First-principles data

| Crystal | Space group | Case | Functional | Remark | Smallest iridium–iridium separation at maximum stress between atoms that were neighbours at zero strain [angstrom] | Maximum Ir-Ir distance at maximum stress among pairs that are neighbors at zero strain [angstrom] |
|---|---|---|---|---|---|---|
| Ir | Fm-3m | in tension along [210], other stresses relaxed | r²SCAN | past the first instability in r2SCAN | 2.69 | 2.97 |